Calculated properties

[Cd(NO3)(H2O)5]⁺ in aqueous solution, distorted pentagonal bipyramidal, singlet, ligand bound by 2 O; ligand, in any protonation state: nitrate by B3LYP-D4/C-PCM with no outer waters => min. Cd–O bond length (ligand O) 2.491 Å, longest bond length from Cd to the ligand's O 2.518 Å, shortest Cd–OH2 bond length 2.325 Å, d_max(Cd–OH2) 2.375 Å